DFT results

1. ordered AgAlSe1.5Te0.5 [C2, monoclinic], cobalt substituting for aluminum (Co_Al), 25% Co substitution: DD-r2SCANH calculated widest band gap in the vicinity of the Fermi level 1.633 eV, calculated gap between the highest occupied and lowest unoccupied levels 0.000 eV, net spin magnetic moment per cell 2 μ_B, largest local spin magnetic moment μ_spin 2.388 μ_B
2. (11-20)-oriented ordered Mg0.2Cd0.2Zn0.6Te surface [R3m, rhombohedral], slab thickness = 8.8 Å: DFT-r2SCAN average nearest-neighbor distance 2.641 Å, slab thickness between the outermost nuclei 7.528 Å, smallest interatomic separation 2.585 Å
3. CuO2 [R-3m]: r2SCAN+D3(BJ) electronic density of states near the Fermi level (within about 0.2 eV) 0.891 states/eV per atom, mean carrier speed at the Fermi energy 2.262 10⁵ m/s
4. SnPd2Dy [Fm-3m, cubic]: MS-B86bl calculated electronic band gap 0.00 eV
5. Pt7Ni2 [P-31m], (11-20) surface, 9.4 Å film: DFT-PBEsol calculated electronic band gap 0.00 eV
6. Cu3Au-type Cu3Pt, chromium substituting for platinum (Cr_Pt), site fraction 1/8: DFT-PBEsol substitution energy E_sub 1.55 eV
7. AlAsO4 [Cmmm], (100) surface, 9.0 Å film: r2SCAN+rVV10 electron work function 7.80 eV
8. calcium monoaluminate [P2_1/m, monoclinic]: DFT-PBEsol energy at which optical absorption first reaches 10 per micrometre 5.835 eV, reflectivity at 589 nm 9.045 %, index of refraction at 589 nm 1.860, extinction coefficient at 589 nm 0.000, index of refraction at 193 nm 2.264, extinction coefficient at 193 nm 0.295 [experiment: CaAl2O4 (P21/c): refractive index = 1.643 (at 589 nm, single value)]
9. BiInCa2N [P4/mmm, tetragonal], neutral calcium on the indium site (Ca_In), 30-atom supercell: DFT-r2SCAN electronic density of states near the Fermi level (within about 0.4 eV) 0.155 states/eV per atom
10. NiRhCaSi2 [I-4m2, tetragonal]: r2SCAN+rVV10 V/N 15.7 Å^3/atom
11. BaSi7P10 [P1], Se substituting for P (site 3 of 10), 1 in 20: DFT-HSE06 (remark: doubtful: it includes the strain energy of another functional's geometry) substitution energy E_sub 0.82 eV
12. V4CP2N [P-3m1], neutral N-on-P antisite, 32-atom cell: DFT-r2SCAN average nearest-neighbor outward relaxation at the defect site -0.106 Å, greatest distance moved by any host atom 0.204 Å
13. ordered In0.5Ga0.5As0.5Sb0.5 [Pmn2_1, orthorhombic]: r2SCAN0+SOC calculated widest band gap in the vicinity of the Fermi level 0.681 eV, calculated gap between the highest occupied and lowest unoccupied levels 0.681 eV
14. (110)-oriented PdKCsH2 surface [I4mm, tetragonal], slab thickness = 9.0 Å: DFT-PBEsol γ_surf 0.17 J/m^2
15. (11-20)-oriented ScCsS2 surface [R3m, rhombohedral], slab thickness = 5.7 Å: r2SCAN+rVV10+SOC conduction band minimum below the vacuum level 2.23 eV
16. (11-20)-oriented Rh4TiMg3 surface [R-3m, rhombohedral], slab thickness = 6.5 Å: DFT-HSE06 (remark: doubtful: it includes the strain energy of another functional's geometry) γ_surf 1.81 J/m^2
17. MgCd4S5 [I-4m2]: DFT-HSE06 unit-cell edge length a 4.135 Å, lattice constant c 29.13 Å, density 4.230 g/cm³, average nearest-neighbor distance 2.521 Å, smallest interatomic separation 2.462 Å
18. SrZnO2 [R-3m], N substituting for O, 1 in 14: EV93 net spin magnetic moment per cell 0.999 μ_B, largest local spin magnetic moment μ_spin 0.532 μ_B
19. Ga2BN3 [Imm2], neutral Ga-on-B antisite, 30-atom cell: sX-LDA calculated widest band gap in the vicinity of the Fermi level 3.716 eV, calculated gap between the highest occupied and lowest unoccupied levels 3.716 eV
20. (110)-oriented SrAsH surface [P2_1/m, monoclinic], slab thickness = 15.8 Å: DFT-HSE06 IP 3.98 eV
21. (100)-oriented RhFeBaAs2 surface [I-4m2, tetragonal], slab thickness = 6.0 Å: DFT-PBEsol net spin moment 0.37 Bohr magnetons per atom
22. PtRh2 [Pnma, orthorhombic]: AM05 electronic density of states near the Fermi level (within about 0.4 eV) 1.579 states/eV per atom
23. VSiC2 [P3m1, trigonal], phosphorus substituting for silicon (P_Si) (site 2 of 3), site fraction 1/12: DFT-r2SCAN electronic density of states near the Fermi level (within about 0.4 eV) 0.351 states/eV per atom
24. (11-20)-oriented Zr2N2Te surface [P6_3/mmc, hexagonal], slab thickness = 3.7 Å: r2SCAN+SOC conduction band minimum below the vacuum level 4.51 eV